{"formula": "2H-AlN", "case": "Ti–Zn complex (Ti_Al–Zn_Al), charge -1, spin 1/2, about Cs symmetry, nucleus: N with 3 Al at 1.87 Å and 1 Ti at 2.10 Å, 2.1 Å from the atom with the most spin", "xc": "PBEsol on HSE06 geometries", "¹⁴N Fermi contact hyperfine constant [MHz]": -3.46, "¹⁴N dipolar HFCC A_dip (A∥ = A_iso + 2A_dip) [MHz]": 1.17, "¹⁴N nuclear quadrupole coupling constant [MHz]": 0.23, "spin density integrated over the atom's Voronoi cell [electrons]": 0.034}
{"formula": "hexagonal La2O3", "sg": "P-3m1, trigonal", "case": "N–N complex (N_O–N_O), charge +3, spin 1/2, on the O site with 4 La at a mean 2.39 Å and the O site with 4 La at a mean 2.39 Å, about Ci symmetry, nucleus: N with 1 N at 1.18 Å and 4 La at 2.58 to 2.99 Å, part of the defect and with the most spin, mean of 2 alike", "xc": "r2SCAN on HSE06 geometries", "remark": "in a test radical the isotropic part was over 25% off the all-electron value", "¹⁴N Fermi contact hyperfine constant [MHz]": 13.7, "¹⁴N dipolar HFCC A_dip (A∥ = A_iso + 2A_dip) [MHz]": 22.1}
{"formula": "cubic diamond (C)", "case": "N–N complex (N_C–N_C), charge +1, spin 1/2, about D3d symmetry, nucleus: N with 3 C at 1.48 Å, part of the defect and with the most spin, mean of 2 alike", "xc": "r2SCAN on HSE06 geometries", "remark": "in a test radical the isotropic part was over 25% off the all-electron value", "¹⁴N Fermi contact hyperfine constant [MHz]": 102, "¹⁴N dipolar HFCC A_dip (A∥ = A_iso + 2A_dip) [MHz]": 25.9}
{"formula": "β-Si3N4", "case": "Hg substituting for Si, charge -3, spin 1/2, about Cs symmetry, nucleus: N with 2 Si at 1.65 Å and 1 Hg at 2.21 Å, 2.21 Å from the atom with the most spin", "xc": "PBEsol on HSE06 geometries", "remark": "this charge is never the stable one", "¹⁴N Fermi contact hyperfine constant [MHz]": 17.9, "¹⁴N dipolar HFCC A_dip (A∥ = A_iso + 2A_dip) [MHz]": 7.69, "¹⁴N nuclear quadrupole coupling constant [MHz]": -1.37, "spin density integrated over the atom's Voronoi cell [electrons]": 0.148}
{"formula": "hexagonal BN", "case": "Mg–N complex (Mg_B–N_B), at the measured lattice, charge 0, spin 1/2, about C1 symmetry, nucleus: N with 1 N at 1.41 Å and 2 B at 1.46 to 1.54 Å, 1.41 Å from the atom with the most spin", "xc": "DD-PBE0 on HSE06 geometries", "¹⁴N Fermi contact hyperfine constant [MHz]": -0.40, "¹⁴N dipolar HFCC A_dip (A∥ = A_iso + 2A_dip) [MHz]": 4.13, "¹⁴N nuclear quadrupole coupling constant [MHz]": 5.61, "spin density integrated over the atom's Voronoi cell [electrons]": 0.062}
{"formula": "wurtzite GaN", "sg": "P63mc", "case": "Al on Ga's site next to Mn on Ga's site, charge 0, spin 2, about Cs symmetry, nucleus: N with 1 Al at 1.87 Å, 2 Ga at 1.94 Å and 1 Mn at 2.02 Å, 2.02 Å from the atom with the most spin", "xc": "r2SCAN on HSE06 geometries", "remark": "in a test radical the isotropic part was over 25% off the all-electron value", "¹⁴N Fermi contact hyperfine constant [MHz]": 3.64, "¹⁴N dipolar HFCC A_dip (A∥ = A_iso + 2A_dip) [MHz]": 0.72}
{"formula": "sinoite (Si2N2O)", "case": "C–P complex (C_N–P_Si), charge +1, spin 1/2, about C1 symmetry, nucleus: N with 3 Si at 1.71 to 1.74 Å, 2.84 Å from the atom with the most spin", "xc": "DD-PBE0 on HSE06 geometries", "¹⁴N Fermi contact hyperfine constant [MHz]": 5.65, "¹⁴N dipolar HFCC A_dip (A∥ = A_iso + 2A_dip) [MHz]": 1.59, "¹⁴N nuclear quadrupole coupling constant [MHz]": -2.19, "spin density integrated over the atom's Voronoi cell [electrons]": 0.028}
{"formula": "C-type Y2O3", "case": "N–Si complex (N_O–Si_Y), charge -1, spin 1/2, on the Y site with 6 O at a mean 2.28 Å, about C1 symmetry, nucleus: N with 1 Si at 1.74 Å and 3 Y at 2.41 to 2.47 Å, part of the defect, 4.38 Å from the atom with the most spin", "xc": "DD-PBE0 on HSE06 geometries", "remark": "this charge is never the stable one", "¹⁴N Fermi contact hyperfine constant [MHz]": 0.93, "¹⁴N dipolar HFCC A_dip (A∥ = A_iso + 2A_dip) [MHz]": 0.09, "¹⁴N nuclear quadrupole coupling constant [MHz]": 1.34, "spin density integrated over the atom's Voronoi cell [electrons]": 0.001}